Calculations on LuRbPI (R3m) (at 4 gigapascals) with PBEsol (remark: doubtful) yield a hole effective mass (harmonic mean over directions) of 0.774 m_e.

With PBE, we obtain for ordered PbHf₀.₅Ti₀.₅O₃ (P4mm) a hole effective mass (harmonic mean over directions) of 0.553 m_e.

Calculations on HfCdO₃ (C2/m) with PBEsol yield a hole effective mass (harmonic mean over directions) of 1.465 m_e.

Calculations on AlGaO₃ (R32) with r2SCAN yield a hole effective mass (harmonic mean over directions) of 1.518 m_e.